{"compound": "Li4Co3O2(PO4)2", "space_group": "C2", "method": "r²SCAN+U", "formation enthalpy [eV per atom]": -2.12}
{"compound": "Ta5VIrAu", "space_group": "Pmm2, orthorhombic", "method": "r2SCAN meta-GGA", "bulk modulus B_0 [GPa]": 230}
{"compound": "TaI5", "space_group": "C2/m", "method": "r²SCAN+rVV10", "computed bandgap [eV]": 1.23}
{"compound": "MgTiNi2", "space_group": "Fm-3m", "method": "r2SCAN meta-GGA", "formation enthalpy [eV per atom]": -0.27}